Q: What does DFT-r2SCAN give for Ni2CaGeSb in No. 107?
A: The formation energy per atom is -0.54 eV/atom.

Q: What does DFT-r2SCAN give for Ga2In6PtO8 in No. 225?
A: The formation energy per atom is -1.67 eV/atom.

Task: estimate the DFT-r2SCAN result for cubic CaZrF6 in Fm-3m.
Answer: formation energy per atom -4.13 eV/atom

Q: What does DFT-r2SCAN give for ThNi2B2 in C2/c (no spin)?
A: The formation energy per atom is -0.52 eV/atom.

Task: estimate the DFT-r2SCAN result for NiFe4 in No. 166.
Answer: formation energy per atom -0.04 eV/atom

Task: estimate the r²SCAN+rVV10 result for Bi2Al2Ho5 in No. 64.
Answer: formation energy per atom -0.74 eV/atom

Q: What does DFT-r2SCAN give for NaCaPO4 in Cmcm?
A: The formation energy per atom is -2.86 eV/atom.
Measurements on NaCaPO4 (phase not stated) find a formation enthalpy of -2004.1 kJ/mol (298 K).

Q: What does DFT-r2SCAN give for Os2Nd2Ce in No. 71?
A: The formation energy per atom is -0.19 eV/atom.

Task: estimate the DFT-r2SCAN result for rock-salt protactinium monocarbide.
Answer: formation energy per atom -0.57 eV/atom

Q: What does DFT-r2SCAN give for CoLaAs2 in No. 129?
A: The formation energy per atom is -0.91 eV/atom.

Task: estimate the DFT-r2SCAN result for ScY2N3 in No. 164.
Answer: formation energy per atom -1.98 eV/atom

Q: What does DFT-r2SCAN give for hafnium tin carbide MAX phase?
A: The formation energy per atom is -0.84 eV/atom.

Task: estimate the DFT-r2SCAN result for AlTa7N8 in Fm-3m.
Answer: formation energy per atom -1.02 eV/atom

Q: What does DFT-r2SCAN give for Ti4GeN2 in No. 63?
A: The formation energy per atom is -1.41 eV/atom.

Task: estimate the SCAN result for orthorhombic SZO in No. 62.
Answer: formation energy per atom -3.62 eV/atom
When it is measured, the formation enthalpy is -1767.3 kJ/mol (298 K).

Task: estimate the r²SCAN+U result for Ni7(PO4)6 in P-1.
Answer: formation energy per atom -1.86 eV/atom

Task: estimate the DFT-r2SCAN result for potassium ruthenate in No. 62.
Answer: formation energy per atom -1.48 eV/atom

Task: estimate the DFT-r2SCAN result for InCo2Y in No. 51.
Answer: formation energy per atom -0.29 eV/atom

Task: estimate the DFT-r2SCAN result for Ni6Ca2P5 in No. 139.
Answer: formation energy per atom -0.82 eV/atom

Task: estimate the DFT-r2SCAN result for Fe5Mn2 in No. 2.
Answer: formation energy per atom 0.11 eV/atom

Task: estimate the DFT-r2SCAN result for AlZn2AgTe4 in No. 82.
Answer: formation energy per atom -0.49 eV/atom

Q: What does r²SCAN+U give for Mg2FeO2(BO3) in Pbam?
A: The formation energy per atom is -2.64 eV/atom.

Q: What does r²SCAN+rVV10 give for CaLiP3O9 in No. 2?
A: The formation energy per atom is -2.67 eV/atom.

Q: What does DFT-r2SCAN give for Al2FeMn in No. 123 (spin polarization neglected)?
A: The formation energy per atom is 0.06 eV/atom.